Task: estimate the r²SCAN result for Ag1 Ba2 Sr1 (space group R3m).
Answer: formation energy per atom -0.1 eV per atom

Task: estimate the BEEF-vdW result for the (010) surface of Ti3MoC4 (space group C2/m) (7.6 Å film) (remark: doubtful: it includes the strain energy of another functional's geometry).
Answer: surface formation energy 3.2 J m-2

Task: estimate the GGA-PBEsol result for the neutral platinum vacancy (VPt) in Cu1 Pt1 (space group I41/amd) (32-site supercell).
Answer: density of states within about 0.4 eV of the Fermi energy 0.846 states/eV per atom

Task: estimate the r²SCAN+SOC result for the (10-11) surface of Mg3Au2Ag2 (space group R-3m) (11.7 Å film).
Answer: density of states within about 0.2 eV of the Fermi energy 0.342 states/eV per atom

Q: What does r²SCAN give for the neutral ruthenium vacancy (VRu) in Ga3 Ru1 Tb1 (space group Pm-3m) (30-site supercell)?
A: The density of states within about 0.4 eV of the Fermi energy is 0.494 states/eV per atom, the spin polarisation near the Fermi level is -22.27 %, the total spin moment per cell is 36.17 Bohr magnetons and the maximum spin magnetic moment on a single atom is 5.882 Bohr magnetons.

Task: estimate the r²SCAN result for the (11-20) face of Au1 C2 Hf4 P1 (space group P-6m2) (8.3 Å thick film).
Answer: surface formation energy 2.2 J m-2

Q: What does r²SCAN give for substitutional gallium on the aluminum site (GaAl) (site 4 of 4) in Al9 Hf2 Sc1 (space group P4/mmm) (1 in every 36 substituted)?
A: The cell parameter a is 4.072 Å, the c lattice constant is 12.17 Å, the average nearest-neighbor distance at the 12-coordinate dopant site is 2.881 Å and the ΔV/V (per-atom volumes) is -0.067 %.

Q: What does PET-OMAD-S (machine-learned potential) give for the (100) face of Ca1 La2 Mg5 (space group I4/mmm) (9.9 Å thick film) (remark: doubtful: the cells may differ in a second way, such as a distortion that only some of them made, so their differences needn't come from the stated change)?
A: The surface formation energy is 0.6 J m-2.

Task: estimate the GGA-PBEsol result for substitutional iron on the germanium site (FeGe) in Ba2 Ge1 Se4 (space group P21/m) (1 in every 4 substituted).
Answer: total spin moment per cell 4 Bohr magnetons and maximum spin magnetic moment on a single atom 2.935 Bohr magnetons

Q: What does MACE-MPA-0+D3(BJ) (machine-learned potential) give for the (110) face of Ca1 Co1 H6 Li1 (space group F-43m) (7.1 Å thick film)?
A: The surface formation energy is 0.9 J m-2.

Task: estimate the r²SCAN+SOC result for the (100) face of Ge1 Mo1 Si1 (space group P4/nmm) (8.5 Å thick film).
Answer: E_vac − E_F 4.7 eV

Q: What does r²SCAN+SOC give for the (11-20) face of Al2 Gd1 Si2 (space group P-3m1) (6.3 Å thick film)?
A: The density of states within about 0.2 eV of the Fermi energy is 0.272 states/eV per atom, the maximum spin magnetic moment on a single atom is 6.870 Bohr magnetons and the magnitude of the largest atomic orbital magnetic moment is 0.007 Bohr magnetons.

Q: What does GGA-PBEsol give for the (001) face of RbSnCl3 (rubidium trichlorostannate) (space group P21/m) (7.8 Å thick film)?
A: The ionization energy is 5.7 eV.

Task: estimate the PET-OMat-S (machine-learned potential) result for Cu substituting for Au in TiAu2Al (space group Fm-3m) (1 in 16).
Answer: energy of substitution 0.4 eV

Task: estimate the HSE result for substitutional nickel on the gallium site (NiGa) in wolframite-type gallium orthotantalate (x_Ni = 25%).
Answer: computed highest occupied to lowest unoccupied eigenvalue gap 2.025 eV, total spin moment per cell 1 Bohr magnetons and maximum spin magnetic moment on a single atom 0.915 Bohr magnetons

Task: estimate the GGA-PBEsol result for the (11-20) face of Ba1 Ir1 O6 Sc1 (space group P312) (5.3 Å thick film).
Answer: electron affinity χ 5.2 eV